Calculations on N incorporated on the F sublattice in rutile magnesium fluoride with HSE06 yield a d_min(N–Mg), q = -1 of 1.94 Å, an off-centre displacement of the N atom at charge -1 of 0.06 Å, a d_min(N–Mg), q = -2 of 1.93 Å and an off-centre displacement of the N atom at charge -2 of 0.56 Å.
With a mean-field microkinetic model on rev-vdW-DF2 (worse than guessing on published processes), we obtain for Al₃Sc-on-Al₃Sc(111) ALD (thermal, Al/Sc-terminated starting surface, ScCl₃ → Al(CH₃CH(CH₂)CH₃)3) (doses: 10 Pa for 2 s then 100 Pa for 10 s, with 5 s purges) (remark: this model missed its lab check; no growth of Al3Sc, with solid Al4C3 favoured; that may be false, as this functional puts deposition too far uphill; not yet steady; growth may be false, as a reactant would probably just condense) a net growth per cycle (GPC) of Al at 100 °C of 0.21 atoms/nm² and a net growth per cycle (GPC) of Sc at 100 °C of 0.00 atoms/nm².
With LDA, we obtain for polar orthorhombic (Pca21) ZrO2 with Mg on 9.38% of the cation sites and compensating vacancies on 4.69% of the O sites (stress-free, one quasi-random Zr29Mg3O61 cell, uniform polarization reversal with oxygen crossing the cation planes, through Pbcm) (remark: the same calculation in r2SCAN+rVV10 missed its lab check; a more distorted form of the stress-free polar phase is lower; real films switch at far lower fields) an intrinsic coercive field for forward switching, from the steepest slope of the energy path of 17.2 MV/cm and a homogeneous-switching coercive field from the path's steepest slope, backward of 11.7 MV/cm.
Calculations on the band of the Si-H stretch of SiH bonded to three Si (2 modes per cell) at the reacting site before the step Si2H6(g) → SiH3* + SiH3* (at two bonded surface atoms (bare Ge and bare Ge)) on otherwise hydrogen-covered silicon (110) face (A_cell = 1.3 nm²) with rev-vdW-DF2 yield an average bond length for the stretching mode of 1.509 Å.
With optB88-vdW//rev-vdW-DF2, we obtain for the reaction cyclo[C(C)CHCHCHCH]* → cyclo[C(C)CCHCHCH]* + H* on Rh(111) (remark: the same calculation in rev-vdW-DF2 missed its lab check) an intrinsic activation energy of the surface step, from the adsorbed reactant of 1.13 eV.
With r2SCAN+rVV10, we obtain for rutile TiO2 ((110) film clamped to the lattice of SnO2, space group Ima2, the ideal rutile cell's axes a ≤ b) (remark: not checked against measurements) a lattice parameter a of 4.601 Å, a b of 4.601 Å, a cell parameter along the c axis of 3.201 Å, a V_cell/Z of 33.81 Å³ and a max. cell-angle deviation from 90° of 3.7 °.
Calculations on Al(C2H5)2(acac) adsorbed on Al/Rh-terminated RhAl(110) (acac: acetylacetonate) with rev-vdW-DF2 yield a shortest adsorbate-to-substrate H–Rh bond distance of 1.96 Å, a shortest adsorbate-to-substrate C–Rh bond distance of 2.18 Å, a shortest adsorbate-to-substrate O–Al bond distance of 1.89 Å, a shortest adsorbate-to-substrate C–Al bond distance of 2.54 Å, a longest Al-C bond length in the adsorbate of 1.97 Å and a longest carbon-carbon bond length in the adsorbate of 1.54 Å.
Calculations on the gas-phase dissociation V(NMe2)4 → V(NMe2)3 + NMe2 with PBE0-D3(BJ)//ωB97X-D3(BJ) (remark: not checked against measurements) yield a bond cleavage energy at 0 K of 2.89 eV.
With HSE06 on r2SCAN geometries, we obtain for an O atom (bonded to 2 In and 1 Ga; 3.95 Å from the defect) at interstitial H (charge -1; as H on metal; nearest metals In at 1.7 Å, In at 2.2 Å, Zn at 2.3 Å, Zn at 3.4 Å and In at 3.5 Å) in amorphous In-Ga-Zn oxide (In:Ga:Zn = 10:1:1) (remark: such values missed their lab check; a learned potential made the glass; usually not the lowest form at this charge; includes a lasting rearrangement of the glass) a ¹⁷O quadrupole coupling constant (C_Q) of 3.83 MHz.
With HSE06 + one-dimensional multiphonon theory, we obtain for Se incorporated on the O sublattice in monoclinic hafnium oxide (P2₁/c, no. 14) (at the O site with 3 Hf neighbors (average distance 2.08 Å), spin moment 0 μB in the 0 charge state and 1 μB in the -1 charge state) (remark: from an extrapolated curve; near or past the s-wave limit, so it only shows fast capture; such values missed their lab check badly, and real capture can be far faster) a σ_n(T = 300 K) for direct multiphonon capture of an electron at a defect of charge 0 of 2.8e-15 cm², a σ_n(T = 150 K) for direct multiphonon capture of an electron at a defect of charge 0 of 1.2e-15 cm², a σ_n(T = 450 K) for direct multiphonon capture of an electron at a defect of charge 0 of 4.5e-15 cm², a direct multiphonon electron capture coefficient at 300 K for the defect in charge state 0 of 2.6e-08 cm³/s and an E_a of the electron capture cross section around 300 K, defect initially in charge state 0 of 0.03 eV.
Calculations on a surface Al atom (bonded to 3 O, and to N of the adsorbate; 0.3 Å above the adsorbate-free surface's top heavy atom; one of 3 alike) beside intact adsorbed Hf(NEtMe)4 on clean α-Al₂O₃(0001) surface (adsorbate coverage of 0.73 per nm²) with r2SCAN on r2SCAN+rVV10 geometries yield a Bader effective charge of aluminum in the ground state of 2.46 e, a Q_Bader of Al (final state, incl. core-hole charge) of 2.92 e and a difference between the highest and lowest initial-state Al 2p3/2 shifts of like atoms of 0.08 eV.
With r²SCAN, we obtain for Ru-Si divacancy in RuSi (Pm-3m) (remark: not checked against measurements) an activation volume for migration of 2.4 Å³, an effective attempt frequency ν* from the Vineyard formula of 14 THz and a magnitude of the imaginary frequency at the saddle point of 4.6 THz.
With PBEsol + Boltzmann transport with a constant mean free path, we obtain for Rh3P2 (P-4m2) (r2SCAN structure) (remark: not checked against measurements; the lattice has imaginary phonons at 295 K in one or more functionals) a transverse orbital magnetoresistance Δρ/ρ at Bλ = 100 T nm (averaged over three axes) of 0.61 %, a transverse orbital magnetoresistance Δρ/ρ at Bλ = 1000 T nm (averaged over three axes) of 25 %, a longitudinal Lorentz-force magnetoresistance Δρ/ρ_0 (three-axis mean, B × mean free path = 100 T nm) of 0.30 % and a longitudinal Lorentz-force magnetoresistance Δρ/ρ_0 (three-axis mean, B × mean free path = 1000 T nm) of 10 %.
With PBE0-D3(BJ)//ωB97X-D3(BJ), we obtain for gaseous Hf(MeCp)2Me (name: methylbis(methylcyclopentadienyl)hafnium) (remark: not checked against measurements) a vertical IE of 5.47 eV, an adiabatic ionisation energy of 5.43 eV, an EA_adiab of 0.15 eV and a vertical detachment energy (VDE) of the anion of 0.22 eV.
Calculations on an In atom (bonded to 4 O; to 5 O without the defect; 2.40 Å from the defect) at an O vacancy holding two H (charge 0; as two H on metals; the missing O was bonded to 2 In and 2 Zn; nearest metals Zn at 1.9 Å, Zn at 2.3 Å, In at 2.4 Å, In at 2.6 Å and Zn at 2.7 Å) in amorphous indium zinc oxide with an atomic In:Zn ratio of 1:3 with HSE06 on r2SCAN geometries (remark: such values missed their lab check, which had only other elements; a learned potential made the glass; includes a lasting rearrangement of the glass) yield a ¹¹⁵In quadrupolar coupling constant C_Q of -165 MHz.
Calculations on CH₃ adsorbed on Si-terminated tetragonal MoSi₂(112) (lateral cell area: 1.24 nm²) with RPBE//rev-vdW-DF2 (remark: not checked against measurements; the surface itself rearranges; may be far too high, as forms that rebuild the surface were set aside) yield a ΔE_ads per adsorbate (mean, 11.3 nm^-2, negative = exothermic) of -1.18 eV and a ΔE_ads per adsorbate (mean, 12.1 nm^-2, negative = exothermic) of -0.97 eV.
Calculations on gaseous SiMe2F2 (name: difluorodimethylsilane) with ωB97X-D3(BJ) yield a ZPE correction of 2.183 eV.
Calculations on zinc blende GaN with Zn on 16.7% of the cation sites and Nb on 8.33% of the cation sites (stress-free, one quasi-random Ga36Zn8Nb4N48 cell) with r2SCAN+rVV10 (remark: not checked against measurements) yield a lattice parameter a of 4.537 Å.
Calculations on the aqueous equilibrium [Sb(C6H4O2)(OH)(H2O)] ⇌ [Sb(C6H4O2)(OH)2]⁻ + H⁺ (ligand, in any protonation state: catecholate) with r2SCAN-D4/SMD//B3LYP-D4 with no outer waters and a literature proton hydration energy (remark: the same calculation in ωB97M-V/SMD missed its lab check; the method's mean absolute error on like measurements is 4.0 log units) yield an acid dissociation exponent at 25 °C of 7.2.
Calculations on ZrSn2 (Fddd) (r2SCAN structure, axes a < b < c) with PBEsol yield a specific Sharvin conductance, (001) plane of 0.380 ×10¹⁵ S/m², a specific Sharvin conductance, (100) plane of 0.463 ×10¹⁵ S/m², a specific Sharvin conductance, (010) plane of 0.404 ×10¹⁵ S/m², a specific Sharvin conductance, (110) plane of 0.446 ×10¹⁵ S/m², a specific Sharvin conductance, (101) plane of 0.438 ×10¹⁵ S/m² and a specific Sharvin conductance, (011) plane of 0.423 ×10¹⁵ S/m².
With r2SCAN + T-matrix and Boltzmann transport, we obtain for interstitial O in beta-Si3N4 (P63/m) (neutral, averaged over directions) (remark: this method missed its lab check; this method makes the pure crystal's conductivity far too high) a lattice thermal conductivity at 300 K for a defect concentration of 1 × 10¹⁷ cm⁻³ of 205 W/mK, a lattice thermal conductivity (LTC) with 1 × 10^18 defects/cm^3 at T = 300 K of 203 W/mK, a κ_lat(300 K) at a defect concentration of 1×10¹⁹ cm⁻³ of 190 W/mK, a lattice thermal conductivity κ_L (300 K, 1e20 defects/cm³) of 136 W/mK and a phonon heat conductivity for 1 × 10²¹ defects per cubic centimeter at 300 K of 67.1 W/mK.
With PBEsol ΔSCF on r2SCAN geometries, we obtain for Te incorporated on the O sublattice in monoclinic gallium oxide (charge 0, on the O site with 3 Ga at 1.84 to 1.94 Å, atom: O with 4 Ga at 1.90 to 2.13 Å, 2.9 Å from the defect) (remark: such values missed their lab check) an O 1s XPS chemical shift vs. the equivalent site in the defect-free crystal of -0.44 eV and an O 1s core-level binding energy shift relative to the average over O sites in the perfect crystal of -0.33 eV.
With r2SCAN+rVV10, we obtain for AlN with 33.3% cation-site In doping in the layered-hexagonal (h-BN-type) phase, layers held planar (no applied stress, one SQS realization with cell contents Al₃₂In₁₆N₄₈) an average Bader charge of Al of 2.51 e, an average Bader charge of In of 1.63 e and an average Bader charge of N of -2.22 e.
Calculations on a surface Si atom (bonded to 4 Ni and Si, and to O of the adsorbate; 0.1 Å above the adsorbate-free surface's top heavy atom) beside intact adsorbed CF3COOH on pristine (010) facet of Pnma NiSi (smallest lattice constant b) (adsorbate coverage of 0.89 per nm²) with RPBE ΔSCF on r2SCAN+rVV10 geometries (remark: its lab check passed, but had no case like this; the thin slab distorts; the surface is metastable, as it has a lower form; at best metastable, as a reacted form is lower) yield a BE(Si 2p3/2) relative to the Fermi edge with single-line experimental calibration of 99.99 eV and a Si 2p3/2 CLS relative to the substrate component of 0.32 eV.